Task: estimate the HSE result for half-Heusler TiRhSb(110) in F-43m (thickness t = 6.4 Å).
Answer: electron affinity 3.95 eV

Task: estimate the DFT-LDA result for an atomically thin sheet of HfS2Br2.
Answer: electron affinity 4.61 eV

Q: What does HSE give for a thin (110)-oriented layer of copper gallium telluride (approximately 8 Å thick, with S on the outermost Te sites)?
A: The electron affinity is 3.75 eV.

Q: What does GGA-PBEsol give for the (100) surface of Na4GaI5 in C2/m (19.7 Å film)?
A: The electron affinity is 2.18 eV.

Task: estimate the HSE06+D3(BJ) result for an atomically thin sheet of Sb4S3Te3 in P2/m (thickness of 3 layers) (remark: doubtful: the cells may differ in a second way, such as a distortion that only some of them made, so their differences needn't come from the stated change).
Answer: electron affinity 4.77 eV

Q: What does r²SCAN give for the (010) surface of SrYAuSe3 in P21/m (8.2 Å film)?
A: The electron affinity is 3.59 eV.

Q: What does N12 give for trirutile lithium hexafluorogermanate(100) (thickness t = 9.2 Å)?
A: The electron affinity is 4.62 eV.

Q: What does GGA-PBEsol give for cesium tin fluoride(010) in Pnma (thickness t = 9.0 Å)?
A: The electron affinity is 1.40 eV.

Task: estimate the r²SCAN result for the (11-20) surface of GdZnPO in R-3m (3.9 Å film).
Answer: electron affinity 2.77 eV

Task: estimate the DFT-LDA result for an atomically thin sheet of Pt4S3Se5 (remark: doubtful).
Answer: electron affinity 4.62 eV

Q: What does r²SCAN give for an atomically thin sheet of CBiO3?
A: The electron affinity is 2.80 eV.

Task: estimate the HSE result for InGa2BAs4(010) in Cm (thickness t = 3.9 Å).
Answer: electron affinity 3.66 eV

Q: What does GGA-PBEsol give for the (100) surface of CsRb4Br5 in I4/mmm (9.8 Å film)?
A: The electron affinity is 1.64 eV.

Q: What does HISS+SOC give for the (100) surface of PbClI in P4/nmm (14.2 Å film)?
A: The electron affinity is 4.19 eV.

Task: estimate the r²SCAN result for Ca2AgAuAs2(11-20) in P-6m2 (thickness t = 4.4 Å).
Answer: electron affinity 3.37 eV

Q: What does vdW-DF3-opt2 give for a sheet of CoSBr in C2/m (2 layers)?
A: The electron affinity is 5.11 eV.

Q: What does SCAN+rVV10 give for the (11-20) surface of ZnIn4P4S in R3m (8.2 Å film)?
A: The electron affinity is 3.96 eV.

Q: What does PBEsol+D3(BJ) give for KBiSe2(11-20) in R3m (thickness t = 8.4 Å)?
A: The electron affinity is 2.68 eV.

Task: estimate the r²SCAN result for PbSn2SSe2(110) in I4/mmm (thickness t = 11.8 Å).
Answer: electron affinity 3.34 eV

Q: What does r2SCAN+D3(BJ) give for Te at the Br position in a sheet of Sc2O2ClBr (substitution level 1/4) (remark: doubtful)?
A: The electron affinity is 6.01 eV.

Q: What does r²SCAN give for the (11-20) surface of LiSrP in P63/mmc (6.5 Å film)?
A: The electron affinity is 2.66 eV.

Q: What does HISS give for the (11-20) surface of CsAgTeCl6 in P312 (3.5 Å film) (remark: doubtful: a missing or small moment may come from starting with too little spin, or none)?
A: The electron affinity is 6.11 eV.

Task: estimate the HSE result for Ag2MnCr2S6(010) in C2/m (thickness t = 10.2 Å).
Answer: electron affinity 4.75 eV

Q: What does GGA-PBEsol give for TiSnS3Se(110) in Imm2 (thickness t = 10.1 Å)?
A: The electron affinity is 5.37 eV.